Calculated properties

r2SCAN+rVV10 gives Rb3AsCl6 (P21/c) an average Bader volume per Rb atom of 28.3 Å3, an average Bader volume per As atom of 13.9 Å3 and an average Bader volume per Cl atom of 34.9 Å3.

DFT (r2SCAN) gives Cu2Ge2MgSr (P-3m1) an average Bader volume per Sr atom of 19.7 Å3, an average Bader volume per Mg atom of 5.7 Å3, an average Bader volume per Cu atom of 18.2 Å3 and an average Bader volume per Ge atom of 26.1 Å3.

DFT (r2SCAN) predicts that Ca4Pd5Zr (P4/mmm) has an average Bader volume per Ca atom of 13.6 Å3, an average Bader volume per Zr atom of 14.3 Å3 and an average Bader volume per Pd atom of 28.4 Å3.

DFT (r2SCAN) predicts that Ta6VPd (I4/mmm) has an average Bader volume per Ta atom of 17.3 Å3, an average Bader volume per V atom of 13.0 Å3 and an average Bader volume per Pd atom of 19.7 Å3.

r2SCAN+rVV10 predicts that CdCl6PbSn (P4_2nm) has an average Bader volume per Pb atom of 24.4 Å3, an average Bader volume per Cd atom of 16.0 Å3, an average Bader volume per Sn atom of 22.5 Å3 and an average Bader volume per Cl atom of 33.6 Å3.

DFT (r2SCAN) predicts that VRh4Pt3 (I4/mmm) has an average Bader volume per V atom of 8.8 Å3, an average Bader volume per Rh atom of 14.1 Å3 and an average Bader volume per Pt atom of 16.1 Å3.

DFT (r2SCAN) gives PtZr5 (Cmmm) an average Bader volume per Zr atom of 19.8 Å3 and an average Bader volume per Pt atom of 28.8 Å3.

r2SCAN+rVV10 predicts that Al2Hg3Se6 (R3) has an average Bader volume per Hg atom of 25.5 Å3, an average Bader volume per Al atom of 6.7 Å3 and an average Bader volume per Se atom of 34.8 Å3.

r2SCAN+rVV10 predicts that NH4TlCl4 (I41/a) has an average Bader volume per Tl atom of 20.3 Å3, an average Bader volume per N atom of 14.8 Å3, an average Bader volume per H atom of 2.9 Å3 and an average Bader volume per Cl atom of 33.0 Å3.

DFT (r2SCAN) gives NbRuGe (P-62m) an average Bader volume per Nb atom of 14.1 Å3, an average Bader volume per Ru atom of 16.9 Å3 and an average Bader volume per Ge atom of 15.1 Å3.

DFT (r2SCAN) gives Na2(H2SeO3)(SeO4)·H2O (Cmc2_1) an average Bader volume per Na atom of 8.4 Å3, an average Bader volume per H atom of 1.9 Å3, an average Bader volume per Se atom of 11.4 Å3 and an average Bader volume per O atom of 16.9 Å3.

DFT (r2SCAN) gives BaK2O4Ru (I-4m2) an average Bader volume per K atom of 18.0 Å3, an average Bader volume per Ba atom of 24.2 Å3, an average Bader volume per Ru atom of 18.2 Å3 and an average Bader volume per O atom of 15.2 Å3.

DFT (r2SCAN) predicts that SnY2Zn3 (Fmmm) has an average Bader volume per Y atom of 16.9 Å3, an average Bader volume per Zn atom of 21.0 Å3 and an average Bader volume per Sn atom of 31.1 Å3.

DFT (r2SCAN) predicts that Y3Zn8 (Immm) has an average Bader volume per Y atom of 16.5 Å3 and an average Bader volume per Zn atom of 19.9 Å3.

DFT (r2SCAN) gives Sc4Nb2C3Bi3 (C2/c) an average Bader volume per Sc atom of 10.8 Å3, an average Bader volume per Nb atom of 15.3 Å3, an average Bader volume per C atom of 15.9 Å3 and an average Bader volume per Bi atom of 31.2 Å3.

DFT (r2SCAN) predicts that BaSr15 (P4/mmm) has an average Bader volume per Ba atom of 51.8 Å3 and an average Bader volume per Sr atom of 58.3 Å3.